dimerized Si0.5Ge0.5(100) (2×1) precovered with one H per dimer atom and loaded with an additional 4.9 HF per nm², recoil ejection of F from the surface, 1.22 nm² slab at 0 K, outermost F with 1 bond to substrate Si, launched at 7.923 eV along the outward normal, single run; r2SCAN molecular dynamics; force pulling the F atom back toward the surface at 6.27 fs 4.60 eV/Å; force pulling the F atom back toward the surface at 13.78 fs 3.54 eV/Å; force pulling the F atom back toward the surface at 22.68 fs 2.47 eV/Å; force pulling the F atom back toward the surface at 33.18 fs 1.30 eV/Å; force pulling the F atom back toward the surface at 46.68 fs 0.71 eV/Å; force pulling the F atom back toward the surface at 63.18 fs 0.44 eV/Å
amorphous SiO_x network with stoichiometry x = 1.5 (represented by Si44O66), reaction Si-O + H2O → Si-OH + H-O of one molecule with one Si-O bond, 3 typical bonds, averaged; r2SCAN on r2SCAN+rVV10 geometries (remark: the same calculation in r2SCAN+rVV10 missed its lab check on reaction energies; the glass is a bond-switching model; at some sites the attacked bond doesn't fully break); product-state energy with the free molecule plus empty glass as the zero of energy (negative = more stable) 0.67 eV